First-principles data

CaAs2O6 [P-31m] by r2SCAN meta-GGA => ΔH_f -1.93 eV atom⁻¹
Bi₃Ho₈O₈Te [C2/m] by r2SCAN meta-GGA => ΔH_f -3.06 eV atom⁻¹